* SrCaNI in P63mc: PBEsol wavenumber of the lowest-lying optical phonon at the Brillouin zone centre (negative if imaginary) 49.12 cm-1, ⟨ε∞⟩ 5.808, zero-frequency electronic refractive index (directional average) 2.410, double refraction (ne − no) 0.006
* 8H-zinc monosulfide, (10-10) in-plane biaxial strain of -2.4%: MACE-MPA-0 (machine-learned potential) wavenumber of the lowest-lying optical phonon at the Brillouin zone centre (negative if imaginary) 31.21 cm-1
* alpha-elemental bismuth, (11-20) biaxial strain, ε∥ = +1.6%, ε⊥ = 0: r2SCAN wavenumber of the lowest-lying optical phonon at the Brillouin zone centre (negative if imaginary) 88.29 cm-1
* Cs2HfBr5I in I4mm: PBEsol wavenumber of the lowest-lying optical phonon at the Brillouin zone centre (negative if imaginary) 22.04 cm-1, ⟨ε∞⟩ 3.657, zero-frequency electronic refractive index (directional average) 1.912, double refraction (ne − no) 0.035